Computed values

HgCd2Te3 [P3m1, #156]
functional: r2SCAN
density: 6.33 g/cm³
energy above competing phases: 2 meV/atom
cohesive energy: 2.01 eV/atom

Zr16BiAs15 [Im-3m, #229]
functional: r2SCAN
magnetic moment: 0.00 μB/atom

Ba6Si2O [P2_1/c, #14]
functional: r2SCAN
largest atomic moment: 0.03 μB
magnetisation: 0.00 T

Li4Hf2Si3O12 [R-3c, #167]
functional: evGW0 from r²SCAN
least direct gap by evGW0: 7.84 eV

YMn2Si2(001) slab [I4/mmm, #139], slab: large
functional: RPBE
adsorption energy of H by RPBE: -0.22 eV
adsorption energy of S by RPBE: -3.01 eV
adsorption energy of H less that of S by RPBE: 2.80 eV

ScRuGa2 [P21/m]
functional: r2SCAN
surface energy of the lowest termination of the easiest face: 1.20 J/m²
work function of the lowest termination of the easiest face: 3.56 eV

GaSiS3 [P-31m, #162]
functional: r²SCAN+rVV10
volume: 19.9 Å³/atom

Ti3CO(100) slab [C2/c, #15]
functional: r2SCAN
work function: 4.48 eV

Nb4Ni5Sn5(110) slab [I-4, #82], spin-paired calculation
functional: r2SCAN
ionization potential: 4.51 eV

cubic Sc2O3 [Ia-3, #206]
functional: r2SCAN
density: 3.85 g/cm³
energy above competing phases: -898 meV/atom
cohesive energy: 7.17 eV/atom
expt.: density 3.864 g/cm³ (cubic, 298 K), cohesive energy 7.07 eV per atom (heats of formation)

Ba3V2O8 [R-3m], (01-18) surface
functional: r2SCAN
surface energy: 0.66 J/m2

Fe2In2S5 [P2/c, #13]
functional: r²SCAN+rVV10
volume: 21.2 Å³/atom

Cs2Te [Pnma]
functional: r²SCAN+rVV10
magnetic moment: 0.00 μB/atom

Sr2MgP2 [Cmc2_1, #36]
functional: r²SCAN+rVV10
volume: 26.6 Å³/atom

Zn2NCl(100) slab [Pna2_1, #33]
functional: r2SCAN
ionization potential: 5.85 eV

RbZn4As3 [P4/mmm], (102) surface
functional: the study of adsorption in HSE06+D4 (starting from r²SCAN's structures)
remark: at this coverage
adsorption energy of H by HSE06+D4: 0.916 eV

SrIr2O6 [Pnma, #62]
functional: r2SCAN
calculated band gap: 0.00 eV

Pb31SbSe32 [R3m, #160]
functional: r²SCAN+rVV10
formation energy: -0.64 eV/atom

LaYS3(102) slab [P2_1/m, #11]
functional: r2SCAN
surface energy: 0.79 J/m2

C2HCl5 [P2_1/c, #14]
functional: r²SCAN+rVV10
calculated band gap: 4.98 eV

Sm3InS6(221) slab [Cmc2_1, #36]
functional: r2SCAN
surface energy: 0.59 J/m2

MnCo6Al5 [Cmmm, #65]
functional: r2SCAN
shear modulus: 114 GPa
Young's modulus: 283 GPa

Ca4Ag3Zn [Pmm2, #25], neutral V_Ca
functional: r2SCAN
change of the net moment by a vacancy: 0.00 μB

MgB4 [Pnma]
functional: HSE06 with spin-orbit coupling where it matters, averaged at 300 K, over all directions
mean hole mass in HSE06: 0.30 mₑ

PbPd8O2(Se2O5)7(SeO3) [P1, #1]
functional: HSE06+D3
largest atomic moment: 0.58 μB
magnetisation: 0.02 T

VMo3O6 [R3, #146]
functional: r²SCAN+U
magnetic moment: 0.10 μB/atom

CsLa2CuSe4 [Cmcm, #63]
functional: HSE06
calculated least direct gap: 1.86 eV
calculated band gap with spin-orbit coupling: 1.76 eV

TiGeO4 [Cmmm, #65]
functional: r2SCAN
depth of the self-trapped hole's level: 0.84 eV
hole self-trapping energy: 0.071 eV

CaCu2Al5 [Immm, #71]
functional: r2SCAN
density: 3.67 g/cm³
energy above competing phases: -21 meV/atom
cohesive energy: 3.81 eV/atom
states at Fermi level: 0.25 per eV per atom

FeBeB(111) slab [Cmcm, #63]
functional: the study of adsorption in BEEF-vdW (on RPBE's structures)
spread of the adsorption energy of H over BEEF-vdW's ensemble: 0.08 eV
spread of the adsorption energy of CO over BEEF-vdW's ensemble: 0.15 eV
spread of the adsorption energy of H less that of CO over BEEF-vdW's ensemble: 0.12 eV

Ba2Zn3As2O2 [I4/mmm, #139]
functional: HSE06
calculated band gap: 1.09 eV

BaMg2Bi2 [P-3m1, #164]
functional: r²SCANh
magnetic moment: 0.00 μB/atom